DD-RSH-CAM gives a Na substitutional on Zn (NaZn) in zinc orthostannate (No. 91) (substitutional site 4a, coordination number 6 with O ligands, mean bond length at the site 2.12 Å) (remark: a further charge may be stable; this method missed its lab check) a lower limit of the stable charge states of -1 e. rev-vdW-DF2//r²SCAN+rVV10 gives the etch step F2(g) → F (on a further Si) + F (on the site's neighbour Si and the site's own Si), with the surface's Si-Si (the named bond) parted (the first reaction of F2 near the Si-Si back bond of (*Si)2(*SiF)SiF; biaxially strained by -2%) on F/Si(100)-(2×1) with F-Si-Si-F dimers (computational cell spanning 1.14 nm² in the surface plane) (remark: not checked against measurements) an energy change on adsorption of the intact reactant (negative if bound) of -0.16 eV and a product energy relative to the separated reactants of -5.50 eV. ωB97M-V/SMD//B3LYP-D4 predicts that the aqueous cleavage of the Si-C bond of SiF3-CH2SiH3 (a cluster model of SiC or SiCO) by HF with H3O⁺ (associative reaction path, 1 M etchant as a preformed complex, 3 added explicit waters) (remark: this method missed its lab check; the change with temperature is unreliable) has an effective activation Gibbs energy at 80 °C (maximum rise above the lowest preceding minimum, reactants included) of 160.4 kJ/mol and a log10(k_Eyring/s⁻¹) per bond at 80 °C with 1 mol/L pre-associated etchant of -10.9. DFT (PBEsol) predicts that zinc telluride (No. 216) (under (111)[11-2] shear, all other stress components relaxed) has a true shear stress τ at γ = 42% of 3.17 GPa, a true shear stress τ at γ = 45.5% of 3.16 GPa, a true shear stress τ at γ = 49% of 3.14 GPa and a true shear stress τ at γ = 52.5% of 3.02 GPa. LAK on r²SCAN geometries predicts that GaAlAs2:O (P-4m2, [O] = 6.8×10²⁰ cm⁻³, 3.12% of As sites) (chemically ordered alloy, neutral supercell dopants, host r2SCAN lattice constants, m site symmetry, SOC neglected) (remark: not checked against measurements; another form is close in energy, and other methods may prefer it) has an energy change from undoped to doped crystal for the lowest majority-spin sublevel of the conduction band minimum of -1.216 eV, a spectral weight of the lowest level arising from conduction-band-edge splitting in the majority-spin channel of 9 %, a dopant-induced energy shift of the second-lowest level arising from conduction-band-edge splitting in the majority-spin channel of -0.129 eV, a spectral weight of the second-lowest level into which the conduction band edge splits, majority spin of 24 %, a ΔE on doping of the third-lowest level into which the CB edge splits, majority spin of 0.101 eV and a percentage spectral weight of the third-lowest split CBM level, majority-spin channel of 49 %. LAK with a full core hole on r²SCAN geometries gives an O atom (neighbours Ga at 1.89 Å (which has 4 O), Ga at 1.92 Å (5 O), Ga at 1.94 Å (5 O)) in amorphous gallium zinc oxide with an atomic Ga:Zn ratio of 5:1 (melt-quench model no. 7, without defects, 1 eV smearing, energy calibration from the experimental ZnO peak position) (remark: such values missed their lab check; a learned potential made the glass) a rising-edge energy at 0.25 Mb in the O K-edge absorption spectrum of 532.69 eV, an O K-edge XAS centroid (528–548 eV) of 538.77 eV, an O K-edge XAS peak position (1st of 3 peaks) of 534.1 eV, an O K-edge NEXAFS peak energy (2nd peak out of 3) of 539.1 eV and an energy position of peak 3 of 3 in the O K-edge absorption spectrum of 545.2 eV. r²SCAN on HSE06 geometries predicts that a Si–Hf defect pair (SiAl–HfAl) in aluminum nitride (charge -1, spin 1/2, about Cs symmetry, nucleus: Hf with 5 N at 2.00 to 2.93 Å and 1 Si at 2.58 Å, part of the defect and with the most spin) has a Voronoi atomic spin population ρ of 0.363 electrons. r2SCAN meta-GGA predicts that vacancy-assisted Y migration in copper (No. 225) (replacing copper, with a copper-site vacancy as its partner) (remark: this method missed its lab check on differences between solutes) has an activation energy for diffusion including vacancy formation, thermal equilibrium vacancies of 1.29 eV and an activation energy for diffusion with a frozen-in vacancy concentration of 0.13 eV.